Calculated properties

transition-state theory on r2SCAN+rVV10 run on one Ar atom on free-standing graphene with a six-atom hole (one ring) (remark: not checked against measurements; rough, by a factor of ten or more; no tunnelling) finished: log10(rate/s⁻¹) for single-pore barrier crossing from the gas (p = 1 bar, T = 25 °C) = -0.1, log₁₀ of the preexponential factor A in s⁻¹ for crossing the membrane, per opening, from gas at 25 °C and 1 bar = 6.2, log10(rate/s⁻¹) for single-pore barrier crossing from the gas (p = 1 bar, T = 400 °C) = 3.6, log₁₀ of the preexponential factor A in s⁻¹ for crossing the membrane, per opening, from gas at 400 °C and 1 bar = 6.3
transition-state theory on rev-vdW-DF2 on r2SCAN+rVV10 geometries run on one NH3 molecule on free-standing pristine hexagonal bilayer SiO2 (remark: not checked against measurements; rough, by a factor of ten or more; no tunnelling) finished: log10(rate/s⁻¹) for single-pore barrier crossing from the gas (p = 1 bar, T = 25 °C) = -11.7, log10(rate/s⁻¹) for single-pore barrier crossing from the gas (p = 1 bar, T = 400 °C) = -2.2
transition-state theory on HSE06-D3(BJ) on r2SCAN+rVV10 geometries run on one CH4 molecule on free-standing monolayer h-BN with a triangular nine-atom hole (six B and three N) whose 9 rim atoms each carry one H (remark: not checked against measurements; rough, by a factor of ten or more; no tunnelling) finished: log10(rate/s⁻¹) for single-pore barrier crossing from the gas (p = 1 bar, T = 25 °C) = 4.4, log10(rate/s⁻¹) for single-pore barrier crossing from the gas (p = 1 bar, T = 400 °C) = 5.8
transition-state theory on r2SCAN+rVV10 run on one Se atom on free-standing pristine monolayer h-BN (remark: not checked against measurements; bonds of the sheet break open; the atom probably desorbs more easily than it passes; rough, by a factor of ten or more; no tunnelling) finished: decadic logarithm of the rate coefficient in s⁻¹ for surmounting the through-sheet barrier from the landing site at 25 °C = -120.6, log10 of the prefactor for crossing the barrier through the sheet in s⁻¹ (from where it lands, 25 °C) = 11.5, decadic logarithm of the rate coefficient in s⁻¹ for surmounting the through-sheet barrier from the landing site at 400 °C = -47.0, log10 of the prefactor for crossing the barrier through the sheet in s⁻¹ (from where it lands, 400 °C) = 11.5
transition-state theory on RPBE-D3(0) on r2SCAN+rVV10 geometries run on single Br atom on freestanding graphene with one C monovacancy (remark: not checked against measurements; the atom probably desorbs more easily than it passes; rough, by a factor of ten or more; no tunnelling) finished: decadic logarithm of the rate coefficient in s⁻¹ for surmounting the through-sheet barrier from the landing site at 25 °C = -90.0, decadic logarithm of the rate coefficient in s⁻¹ for surmounting the through-sheet barrier from the landing site at 400 °C = -33.3
transition-state theory on rev-vdW-DF2 on r2SCAN+rVV10 geometries run on one molecule of NH₃ on a freestanding graphene monolayer missing two fused six-membered rings (10 atoms), with one hydrogen atom on each of the 8 pore-edge atoms (remark: not checked against measurements; rough, by a factor of ten or more; no tunnelling) finished: log10(rate/s⁻¹) for single-pore barrier crossing from the gas (p = 1 bar, T = 25 °C) = 3.7, log10(rate/s⁻¹) for single-pore barrier crossing from the gas (p = 1 bar, T = 400 °C) = 5.1
transition-state theory on r2SCAN+rVV10 run on one He atom on free-standing pristine monolayer 1T-PtSe2 (remark: not checked against measurements; bonds of the sheet break open; rough, by a factor of ten or more; no tunnelling) finished: log10(rate/s⁻¹) for single-pore barrier crossing from the gas (p = 1 bar, T = 25 °C) = -65.2, log₁₀ of the preexponential factor A in s⁻¹ for crossing the membrane, per opening, from gas at 25 °C and 1 bar = 5.8, log10(rate/s⁻¹) for single-pore barrier crossing from the gas (p = 1 bar, T = 400 °C) = -25.2, log₁₀ of the preexponential factor A in s⁻¹ for crossing the membrane, per opening, from gas at 400 °C and 1 bar = 6.3
transition-state theory on RPBE-D3(0) on r2SCAN+rVV10 geometries run on Si/h-BN (one atom on a free-standing monolayer with a single N vacancy), the relaxed defect's two sides differ, and one is called the upper (remark: not checked against measurements; only between two bound sites, not for getting free; leaving the opening costs more; rough, by a factor of ten or more; no tunnelling) finished: log10 of the rate of crossing the barrier through the sheet in s⁻¹ (from where it lands from above, 25 °C) = -38.0, log10 of the rate of crossing the barrier through the sheet in s⁻¹ (from where it lands from above, 400 °C) = -9.7